Calculated properties

PBEsol gives WO3 (Pm-3m) an E_f of -2.16 eV/atom. Experiment gives it a formation enthalpy of -2.18 eV/atom (ReO3 type).
PBEsol predicts that Na₂ThSb₂ (P3̄m1, trigonal) has an E_f of -0.59 eV/atom.
PBEsol gives Ga6N2P3As (P3m1) an E_f of -0.21 eV/atom.
PBEsol gives SrLa2TiO6 (R-3) a bulk modulus B0 of 104 GPa.
PBEsol gives Pd₃Cu₃Sn₂ (Pmmm, orthorhombic) (remark: without LO-TO splitting) a highest optical phonon frequency at Γ of 206 1/cm.
LDA gives InAlPAs (P3m1) a calculated Eg (direct) of 0.796 eV.
PBEsol predicts that WMo₂ (P1̄, triclinic) has an electronic DOS in a window of about ±0.2 eV centered on the Fermi energy of 0.571 states/eV per atom.
HSE06 predicts that YSF (yttrium fluorosulfide) (P4/nmm, tetragonal) (constrained to the NdSF lattice) has a calculated VBM–CBM gap of 2.45 eV.
rev-vdW-DF2 gives Hf2VS6 (R-3) a mean atomic volume of 20.3 Å3/atom.
LDA gives Ti3Sn (Pm-3m) (+1.6% biaxial strain in the (001) plane, other dimensions held) (remark: doubtful: the average over energy may be far from the value at the Fermi level itself, and can even change the other way) an electronic DOS in a window of about ±0.2 eV centered on the Fermi energy of 1.485 states/eV per atom.
HSE06 gives Hf₂Zr₂SSe₇ (P3m1, trigonal) (remark: doubtful: it includes the strain energy of another functional's geometry) an E_f of -1.57 eV/atom.
PBEsol predicts that HfNi₂Si₂ (I4/mmm, tetragonal) (uniaxial strain ε = +1% along [110]) has a calculated VBM–CBM gap of 0.00 eV.
PBEsol gives Mg₄CuPdGe₂ (P6̄m2, hexagonal) a mean atomic volume of 17.6 Å3/atom.
r2SCAN+D3(BJ)-ATM predicts that SrZnC₂O₆ (R3̄, rhombohedral) (remark: without LO-TO splitting) has a highest optical phonon frequency at Γ of 1424 1/cm.
r2SCAN gives AlSc4N5 (R-3m) an electron effective mass m* of 0.29 mₑ.
PBEsol gives AlRu₇ (Fm3̄m, cubic) an electronic DOS in a window of about ±0.2 eV centered on the Fermi energy of 1.138 states/eV per atom.